Calculations on the reaction Mo(HN(CH3)2)(N(CH3)2)(NH)* → Mo(N(CH3)2)(NH)* + HN(CH3)2* on Mo/N-terminated β-Mo2N(001) with r2SCAN+rVV10//rev-vdW-DF2 (remark: this method puts whole depositions too far uphill) yield a ΔE_rxn (species adsorbed separately) of -0.25 eV.
With r2SCAN+rVV10, we obtain for CF2 over W(110) half covered by a (2×1) O adlayer in threefold hollows (coverage 0.88 per nm², reacted: split into CF (on W) and F (on W), 1 C-F bond opened) (remark: not checked against measurements; other products may be lower) a reactive adsorption energy E_ads vs. gas-phase adsorbate (more negative = stronger binding) of -4.15 eV.
With harmonic transition-state theory on RPBE//rev-vdW-DF2, we obtain for N-N bond scission in adsorbed N2 to give 2 N* on Mo(110) precovered by 10.7 F nm⁻² (supercell area of 1.12 nm²) (remark: the layer has a lower arrangement that the search missed; the layer rearranges into a higher form than its reference, and a lower one may exist; any barrier to entering the layer is left out) a log10 of the reactive uptake coefficient at 300 °C, excluding site blocking by the layer of -8.5.
Calculations on an In atom (bonded to 6 O; 3.61 Å from the defect) at an O vacancy (charge 0; the missing O was bonded to 2 In and 1 Ga; nearest metals Ga at 1.6 Å, In at 2.2 Å, In at 2.6 Å, Ga at 3.0 Å and In at 3.6 Å) in amorphous In-Ga mixed oxide with a molar In-to-Ga ratio of 3:1 with r2SCAN (remark: not checked against measurements; a learned potential made the glass; with the core hole its sign may differ) yield an initial-state In 1s core-level binding energy shift relative to the In average in the defect-free film of -0.27 eV and an initial-state In 1s core-level binding energy shift relative to the same atom in the defect-free structure of 0.00 eV.